## ordered YTe0.25Se0.5S0.25 [P2/m, No. 10]
hybrid DFT (HSE06) results
theoretical band gap with spin-orbit coupling: 0.00 eV

## FeCo7Ir2 [P-1, No. 2]
DFT (r2SCAN) results
theoretical band gap with spin-orbit coupling: 0.00 eV

## CsCuZrTeS2 [Cmcm, No. 63]
r2SCAN+rVV10 results
theoretical band gap with spin-orbit coupling: 0.00 eV

## Hf3Co2Rh [P4/mmm]
DFT (r2SCAN) results
theoretical band gap with spin-orbit coupling: 0.00 eV

## Y4IrAl3 [Pmm2, No. 25]
DFT (r2SCAN) results
theoretical band gap with spin-orbit coupling: 0.00 eV

## PrAuGe [P6_3mc, No. 186]
DFT (r2SCAN) results
remark: 4f levels left out
theoretical band gap with spin-orbit coupling: 0.00 eV

## YCuMg30O32 [P4/mmm, No. 123]
hybrid DFT (HSE06) results
theoretical band gap with spin-orbit coupling: 3.34 eV

## Hf2ZrAu [P4/mmm, No. 123]
DFT (r2SCAN) results
theoretical band gap with spin-orbit coupling: 0.00 eV

## Cu7Te4 [P-3m1]
DFT (r2SCAN) results
theoretical band gap with spin-orbit coupling: 0.00 eV

## BaPt2Ga [R-3m, No. 166]
DFT (r2SCAN) results
theoretical band gap with spin-orbit coupling: 0.00 eV

## Co3RhPt12 [P4/mmm, No. 123]
DFT (r2SCAN) results
theoretical band gap with spin-orbit coupling: 0.00 eV

## Pb2OsO5 [Immm, No. 71]
DFT (r2SCAN) results
theoretical band gap with spin-orbit coupling: 0.00 eV